DFT results

HSE06 hybrid DFT gives interstitial H in amorphous In-Ga-Mg oxide (In:Ga:Mg = 1:1:1) (154-atom sample no. 5) (remark: a learned potential made the glass; not checked against measurements; the RPA puts such levels lower in energy) a transition level below conduction band (+1/-1, between each charge's most stable site, counting only the hydride at -1) of -0.82 eV and a transition level below conduction band (+1/-1, between each charge's most stable site) of -0.48 eV.
HSE06 hybrid DFT predicts that O vacancy in amorphous In–Sc–O with a cation ratio In:Sc of 5:1 (mean over 3 sites with 4 In around the O site) (remark: a learned potential made the glass; not checked against measurements; the RPA puts such levels lower in energy; leaves out sites that trap nothing; at some sites another trap is over 1 eV lower) has a transition level below conduction band (+2/0) of -0.09 eV, a transition level below conduction band (+2/0, after any downhill hop at each charge) of -0.28 eV and a transition level below conduction band (+2/0, with both charges kept at one site) of 0.00 eV.
HISS gives interstitial H in amorphous In-W oxide (In:W = 5:1) (165-atom sample no. 6) (remark: a learned potential made the glass; not checked against measurements) a transition level below conduction band (+1/-1, between each charge's most stable site, counting only the hydride at -1) of -0.47 eV and a transition level below conduction band (+1/-1, between each charge's most stable site) of -0.27 eV.
HSE06 (relaxed in HSE06) predicts that F_O in a-InGaZnO$_{4}$ (cooling rate 3 K/ps) (at an O site originally bonded to Zn at 2.02 Å, In at 2.07 Å, Zn at 2.10 Å, In at 2.12 Å) (remark: a learned potential made the glass; not checked against measurements; one site in one model; one of its charges may have a lower form; the ion has left its site, so it's more like an interstitial near a neutral vacancy; includes a lasting rearrangement of the glass) has a transition level below conduction band (+1/-1) of -0.77 eV.
DD-PBE0 predicts that V_O in amorphous In-Ga-Sn-O (In:Ga:Sn = 1:1:1 at. ratio) (mean over sites) (remark: a learned potential made the glass; not checked against measurements; some of its traps are shallow in r2SCAN, and may ionise in a larger cell) has a transition level below conduction band (+2/0) of -0.01 eV, a transition level below conduction band (+2/0, after any downhill hop at each charge) of -0.03 eV and a transition level below conduction band (+2/0, with both charges kept at one site) of 0.15 eV.
DD-PBE0 predicts that O interstitial in an amorphous In-Zn mixed oxide (In:Zn = 2:1 by moles of metal) (at a site where it rests at charge 0 as a peroxide ion, with O bonded to In at 2.21 Å, In at 2.37 Å, and O bonded to In at 2.18 Å, In at 2.18 Å) (remark: a learned potential made the glass; not checked against measurements, and a related check on crystals missed; a single hole may be bound too weakly; one site in one model; includes a lasting rearrangement of the glass) has a transition level below conduction band (0/-1) of 0.07 eV, a transition level below conduction band (-1/-2) of 1.65 eV, a transition level above valence band (0/-1) of 2.52 eV and a transition level above valence band (-1/-2) of 0.94 eV.
DD-RSH-CAM predicts that a H$_{\mathrm{O}}$ center in alpha-quartz GeO$_{2}$ (No. 152) (remark: a charge may not be stable; the host's gap may be too wide; this method missed its lab check) has a transition level below conduction band (+1/0) of 1.95 eV and a transition level below conduction band (0/-1) of 1.81 eV.
HSE06 (relaxed in HSE06) gives interstitial O in amorphous In-Ga oxide (In:Ga = 3:1) (at a site where it rests at charge 0 as a peroxide ion, with O bonded to In at 2.09 Å, In at 2.23 Å, and O bonded to In at 2.20 Å, In at 2.22 Å) (remark: a learned potential made the glass; not checked against measurements, and a related check on crystals missed; one site in one model) a transition level below conduction band (-1/-2) of 1.09 eV and a transition level above valence band (-1/-2) of 1.15 eV.
HISS predicts that the Cl-for-O substitution in amorphous Ga-Zn oxide with 1 Ga to every 1 Zn (at an O site originally bonded to Ga at 1.83 Å, Ga at 1.88 Å, Zn at 1.99 Å) (remark: a learned potential made the glass; not checked against measurements; one site in one model; one of its charges may have a lower form; includes a lasting rearrangement of the glass) has a transition level below conduction band (+1/-1) of 0.17 eV.
dielectric-dependent range-separated hybrid r2SCAN predicts that P on N's site beside a vacancy of N in free-standing monolayer h-BN (remark: the conduction band edge is a weakly bound state; such values missed their lab check) has a transition level below conduction band (+1/0) of 4.83 eV and a transition level below conduction band (0/-1) of 2.41 eV.
HSE06 hybrid DFT predicts that a C$_{\mathrm{Al}}$ center in Al$_{7}$ScN$_{8}$ (No. 8) (an ordered alloy, on the 2a site with 4 N neighbours at a mean 1.91 Å) (remark: a charge may not be stable; the host's gap may be too narrow; this method missed its lab check) has a transition level below conduction band (-2/-3) of 0.16 eV.
HISS gives F on O's site in amorphous In-Ga-Zn oxide (In:Ga:Zn = 2:1:2) (at an O site originally bonded to Zn at 2.00 Å, Zn at 2.10 Å, In at 2.15 Å, In at 2.18 Å) (remark: a learned potential made the glass; not checked against measurements; one site in one model; includes a lasting rearrangement of the glass) a transition level below conduction band (+1/-1) of -1.14 eV.
HSE06 hybrid DFT gives a Ru$_{\mathrm{i}}$ center in rutile TiO$_{2}$ (No. 136) (remark: a lower state may be missing; less sure for a partly filled d or f shell; the host's gap is unsure; this method missed its lab check) a transition level below conduction band (+2/+1) of 0.16 eV.
DD-PBE0 gives the F-for-O substitution in amorphous In-Ga oxide with 1 In to every 1 Ga (at an O site originally bonded to Ga at 1.90 Å, Ga at 1.92 Å, In at 2.24 Å) (remark: a learned potential made the glass; not checked against measurements; one site in one model; one of its charges may have a lower form; may include the glass's own relaxation) a transition level below conduction band (+1/-1) of -0.35 eV.
r2SCAN meta-GGA gives interstitial O in amorphous In-Zn oxide (In:Zn = 5:1) (at a site where it rests at charge 0 as a peroxide ion, with O bonded to In at 2.12 Å, In at 2.19 Å, and O bonded to In at 2.18 Å, In at 2.42 Å) (remark: a learned potential made the glass; not checked against measurements, and a related check on crystals missed; a single hole may be bound too weakly; one site in one model) a transition level below conduction band (-1/-2) of 0.56 eV and a transition level above valence band (-1/-2) of 0.39 eV.
HSE06 (relaxed in HSE06) predicts that the N-for-O substitution in amorphous Ga-Zn oxide with 2 Ga to every 1 Zn (at an O site originally bonded to Ga at 1.80 Å, Ga at 1.84 Å, Zn at 2.13 Å) (remark: a learned potential made the glass; not checked against measurements, and a related check on crystals missed; one site in one model; includes a lasting rearrangement of the glass) has a transition level below conduction band (+1/0) of 1.39 eV, a transition level below conduction band (0/-1) of 1.36 eV, a transition level above valence band (+1/0) of 1.44 eV and a transition level above valence band (0/-1) of 1.47 eV.
r2SCAN meta-GGA gives O vacancy in amorphous Ga–Zn–O with a cation ratio Ga:Zn of 1:5 (mean over samples) (remark: a learned potential made the glass; not checked against measurements; the RPA puts such levels lower in energy) a transition level below conduction band (+2/0, between each charge's most stable site) of -0.22 eV.
HSE06 hybrid DFT gives the N-for-O substitution in amorphous Ga-Zn oxide with 5 Ga to every 1 Zn (mean over 11 sites with 3 Ga around the replaced O) (remark: a learned potential made the glass; not checked against measurements, and a related check on crystals missed; a single hole may be bound too weakly) a transition level below conduction band (+1/0) of 1.57 eV, a transition level below conduction band (0/-1) of 1.53 eV, a transition level above valence band (+1/0) of 1.84 eV and a transition level above valence band (0/-1) of 1.88 eV.
r2SCAN meta-GGA predicts that H interstitial in an amorphous Sn-Zn mixed oxide (Sn:Zn = 1:2 by moles of metal) (154-atom sample no. 2) (remark: a learned potential made the glass; not checked against measurements; the RPA puts such levels lower in energy; corrected for the glass's own relaxation) has a transition level below conduction band (+1/-1, between each charge's most stable site, counting only the hydride at -1) of -0.83 eV and a transition level below conduction band (+1/-1, between each charge's most stable site) of -0.46 eV.
HISS predicts that interstitial H in amorphous In-Sn oxide (In:Sn = 9:1) (mean over samples) (remark: a learned potential made the glass; not checked against measurements; some of its traps are shallow in r2SCAN, and may ionise in a larger cell) has a transition level below conduction band (+1/-1, between each charge's most stable site) of -0.86 eV.
r2SCAN meta-GGA gives interstitial O in a non-crystalline In-Ga-Zn mixed oxide (In:Ga:Zn = 3:1:2 by moles of metal) (at a site where it rests at charge 0 as a peroxide ion, with O bonded to Zn at 1.93 Å, In at 2.44 Å, and O bonded to In at 2.27 Å, In at 2.31 Å, In at 2.32 Å) (remark: a learned potential made the glass; not checked against measurements, and a related check on crystals missed; a single hole may be bound too weakly; one site in one model; includes a lasting rearrangement of the glass; a lower form of another sort isn't counted) a transition level below conduction band (0/-1) of 0.52 eV and a transition level above valence band (0/-1) of 0.68 eV.
HSE06 (relaxed in HSE06) gives the F-for-O substitution in amorphous In-Ga oxide with 1 In to every 5 Ga (mean over sites) (remark: a learned potential made the glass; not checked against measurements; some of its traps are shallow in r2SCAN, and may ionise in a larger cell) a transition level below conduction band (+1/-1) of -0.40 eV.
HISS gives interstitial O$_{2}$ in amorphous In-Zn-O (In:Zn = 1:2) (mean over sites beside voids) (remark: a learned potential made the glass; not checked against measurements, and a related check on crystals missed) a transition level below conduction band (0/-2) of 1.15 eV and a transition level below conduction band (0/-1) of 1.48 eV.
HSE06 hybrid DFT gives V_O in amorphous In-Ga-Zn-O (In:Ga:Zn = 1:3:2 at. ratio) (mean over sites) (remark: a learned potential made the glass; not checked against measurements; the RPA puts such levels lower in energy) a transition level below conduction band (+2/0) of 0.27 eV and a transition level below conduction band (+2/0, after any downhill hop at each charge) of 0.13 eV.
r2SCAN meta-GGA gives O vacancy in amorphous Ga–Zn–O with a cation ratio Ga:Zn of 1:2 (mean over sites) (remark: a learned potential made the glass; not checked against measurements; the RPA puts such levels lower in energy) a transition level below conduction band (+2/0) of -0.03 eV and a transition level below conduction band (+2/0, after any downhill hop at each charge) of -0.12 eV.
r2SCAN meta-GGA predicts that O_i in a-In$_{2}$O$_{3}$ (at a site where it rests at charge 0 as a peroxide ion, with O bonded to In at 2.17 Å, In at 2.46 Å, In at 2.46 Å, and O bonded to In at 2.12 Å, In at 2.22 Å) (remark: a learned potential made the glass; not checked against measurements, and a related check on crystals missed; the RPA puts such levels lower in energy; one site in one model; may include the glass's own relaxation; includes a lasting rearrangement of the glass) has a transition level below conduction band (0/-2) of 0.62 eV.
HSE06 hybrid DFT gives interstitial Co in α-AlF3 (R-3c) (remark: a lower state may be missing; less sure for a partly filled d or f shell; a charge may not be stable; the host's gap may be too narrow; this method missed its lab check) a transition level below conduction band (-1/-2) of 0.13 eV.
HSE06 hybrid DFT predicts that H interstitial in an amorphous In-Si mixed oxide (In:Si = 5:1 by moles of metal) (mean over sites) (remark: a learned potential made the glass; not checked against measurements; the RPA puts such levels lower in energy) has a transition level below conduction band (+1/-1, counting only the hydride at -1) of -1.08 eV.
r2SCAN meta-GGA gives Cl on O's site in amorphous In-Ga-Zn oxide (In:Ga:Zn = 5:1:6) (at an O site originally bonded to Ga at 1.82 Å, In at 2.13 Å, In at 2.19 Å) (remark: a learned potential made the glass; not checked against measurements; one site in one model; the ion has left its site, so it's more like an interstitial near a neutral vacancy; in a larger cell the conduction band may take its electrons; includes a lasting rearrangement of the glass) a transition level below conduction band (+1/-1) of -1.36 eV.
HISS predicts that substitutional N at the O site in a-InGaZnO with In:Ga:Zn = 1:4:1 (at an O site originally bonded to Ga at 1.85 Å, Ga at 1.91 Å, Ga at 2.01 Å) (remark: a learned potential made the glass; not checked against measurements, and a related check on crystals missed; a single hole may be bound too weakly; one site in one model; includes a lasting rearrangement of the glass) has a transition level below conduction band (0/-1) of 1.58 eV and a transition level above valence band (0/-1) of 2.05 eV.
HSE06 hybrid DFT gives interstitial H in a non-crystalline In-Sn-Zn mixed oxide (In:Sn:Zn = 4:1:1 by moles of metal) (150-atom sample no. 2) (remark: a learned potential made the glass; not checked against measurements; the RPA puts such levels lower in energy) a transition level below conduction band (+1/-1, between each charge's most stable site, counting only the hydride at -1) of -1.29 eV and a transition level below conduction band (+1/-1, between each charge's most stable site) of -1.09 eV.
r2SCAN meta-GGA predicts that H interstitial in an amorphous In-Ge mixed oxide (In:Ge = 5:1 by moles of metal) (155-atom sample no. 4) (remark: a learned potential made the glass; not checked against measurements; the RPA puts such levels lower in energy) has a transition level below conduction band (+1/-1, between each charge's most stable site, counting only the hydride at -1) of -1.25 eV.